DFT results

Formula, System, Method, Remark, "Zn 2p chemical shift in binding energy, referenced to the average of all Zn sites in the defect-free film [eV]"
amorphous gallium-zinc oxide (1:5 Ga:Zn), "Zn atom (neighbours O at 1.88, 1.89 and 1.93 Å; nearest metal Zn at 2.64 Å; 2.19 Å from the defect) at an O vacancy (charge +2; the missing O was bonded to 1 Ga and 2 Zn; nearest metals Zn at 2.2 Å, Zn at 2.3 Å, Ga at 2.7 Å, Ga at 3.1 Å and Zn at 3.3 Å)", r2SCAN ΔSCF, "not checked against measurements; a learned potential made the glass; includes a lasting rearrangement of the glass; without the cell's charged background, about 0.2 eV higher per unit of positive charge", 0.90
amorphous In-Zn oxide (In:Zn = 1:3), "Zn atom (neighbours O at 1.95, 1.99, 2.03 and 2.05 Å; nearest metal Zn at 2.94 Å; 2.12 Å from the defect) at an O vacancy (charge +2; the missing O was bonded to 1 In and 4 Zn; nearest metals Zn at 2.0 Å, Zn at 2.1 Å, Zn at 2.3 Å, In at 2.4 Å and Zn at 3.0 Å)", HSE06 ΔSCF on r2SCAN geometries, "not checked against measurements; a learned potential made the glass; includes a lasting rearrangement of the glass; without the cell's charged background, about 0.2 eV higher per unit of positive charge", 0.38
amorphous indium-zinc oxide (1:2 In:Zn), "Zn atom (neighbours O at 1.96, 2.00, 2.03 and 2.04 Å; nearest metal Zn at 2.60 Å; 2.56 Å from the defect) at interstitial H (charge +1; as a hydroxyl; nearest metals Zn at 2.5 Å, Zn at 2.6 Å, Zn at 2.6 Å, Zn at 2.7 Å and Zn at 2.9 Å)", r2SCAN ΔSCF, "not checked against measurements; a learned potential made the glass; without the cell's charged background, about 0.2 eV higher per unit of positive charge", 0.34